Simulation summary

amorphous Zr2Al2O7, reaction Zr-O + NH3 → Zr-NH2 + H-O of one molecule with one Zr-O bond, at one 2.17 Å bond picked for a low transition state, with the attacked Zr bonded to 7 O, and the leaving O to 1 Al and 2 Zr at angles of 99° and 138° to the bond, with the molecule beside it, before it reacts
functional: r²SCAN+rVV10
remark: a learned potential made the glass
Bader atomic charge Q of the attacked zirconium centre: 2.67 e
partial charge (Bader) on the leaving O: -1.42 e
q_Bader(N of the molecule): -1.31 e
transferred-H Bader charge: 0.42 e